DFT results

Task: estimate the LDA result for Be3HgTe4 [P-43m] (-3% biaxial strain in the (110) plane) (remark: doubtful).
Answer: ⟨ε∞⟩ 9.510 and polarization-averaged long-wavelength refractive index 3.084

Q: What does HSEsol give for Ba2LaTaO6 [R-3, rhombohedral] (-3% biaxial strain parallel to (0001), zero out-of-plane strain)?
A: The calculated energy band gap is 5.22 eV.

Q: What does SCAN+rVV10 give for Ir2RhAl3 [Cmmm, orthorhombic] (biaxially strained by -2% in the (001) plane)?
A: The strain energy is 12.50 meV per atom and the half-trace of the in-plane stress tensor (compression negative) is -6.715 GPa.

Q: What does r2SCAN give for PoGa2S4 [I4/m, tetragonal]?
A: The volume is 24.9 Å³ per atom.

Task: estimate the r2SCAN result for Ba2CuO2F [R-3m, rhombohedral].
Answer: enthalpy of formation -2.61 eV/atom

Task: estimate the HSE06 result for PdPbF6 [R-3, rhombohedral] (remark: doubtful: it relaxed to a cell whose proportions differ from the given one's by over 8%).
Answer: second-order elastic constant C13 6.12 GPa, second-order elastic constant C33 25.15 GPa, second-order elastic constant C44 17.65 GPa, Poisson's ratio (Hill) -0.023, longitudinal wave speed cL in a polycrystal 1.993 km s⁻¹ and transverse acoustic velocity vT in polycrystalline form 1.425 km s⁻¹

Q: What does r2SCAN give for K2AcSbSe4 [P2/m, monoclinic]?
A: The average Se-site bond length (6 nearest neighbors) is 3.191 angstrom.

Q: What does HISS give for MgCu2Ga [P4/mmm] (+1.2% shear strain between [100] and [001])?
A: The DOS within ~0.2 eV of EF is 0.220 states/eV per atom, the average Fermi velocity is 12.36 10⁵ m/s, the strain energy is 0.377 meV per atom and the σ_shear is 0.772 GPa.

Task: estimate the r2SCAN+SOC result for Ti6InGa [P-6m2, hexagonal].
Answer: enthalpy of formation -0.26 eV/atom

Task: estimate the LDA result for CdZrN2 [R-3m, rhombohedral].
Answer: bulk modulus B 202 GPa

Task: estimate the PBEsol result for Hg3S2Se [Immm, orthorhombic] (lattice parameters set to Cd3S2Se values).
Answer: mean NN distance 2.696 angstrom and average Hg-site bond length (6 nearest neighbors) 2.739 angstrom

Task: estimate the DSH result for Li8PoTe3 [Pm-3m].
Answer: calculated energy band gap 3.52 eV

Q: What does WC give for Ca4Mg2Sb3As [Cm]?
A: The volume is 28.5 Å³ per atom.

Q: What does r2SCAN give for Ni2As [P4/nmm, tetragonal]?
A: The enthalpy of formation is -0.21 eV/atom.

Q: What does LDA give for MnInAl2 [I4/mmm, tetragonal]?
A: The DOS within ~0.2 eV of EF is 0.560 states/eV per atom, the average Fermi velocity is 3.883 10⁵ m/s, the spin polarization near the Fermi level is 22.60 % and the largest atomic spin magnetic moment is 2.548 Bohr magnetons.

Q: What does r2SCAN give for Ag2TiS3 [Cc, monoclinic]?
A: The enthalpy of formation is -0.80 eV/atom.